Simulation summary

crystal & system & theory & remark & Y 3d5/2 relative binding energy (substrate line set to zero) [eV] \\
\hline
clean Y2O3(111) (bixbyite, space group Ia-3) & surface Y atom (bonded to 5 O, and to C of the adsorbate; 0.9 Å below the adsorbate-free surface's top heavy atom) beside reacted SiMe3Cl (split into C3H9Si (on O and Y) and Cl (on Y)), θ = 0.52 nm⁻² & HSE06 ΔSCF on r²SCAN+rVV10 geometries & its lab check passed, but had no case like this; other products may be lower; less sure for a transition metal in a compound & 0.43 \\